Calculated properties

We ran r²SCAN on BaPt2Zn3 (P6/mmm) and found that its shortest Pt–Zn bond length is 2.60 Å and its shortest Ba–Pt bond length is 3.38 Å.

We ran r2SCAN+U on Mg2FeO3 (Cm) and found that its shortest Mg–O bond length is 2.07 Å and its shortest Fe–O bond length is 2.10 Å.

We ran r²SCAN on MgNb2Rh3Bi3 (Cc) and found that its shortest Nb–Rh bond length is 2.60 Å, its shortest Rh–Bi bond length is 2.68 Å and its shortest Mg–Rh bond length is 2.80 Å.

When Ag<sub>6</sub>Ca<sub>2</sub>Ba (P6/mmm, no. 191) is calculated with r²SCAN, the nearest-neighbour Ag–Ag distance is 2.68 Å, the shortest Ca–Ag bond length is 3.35 Å and the shortest Ba–Ag bond length is 3.40 Å.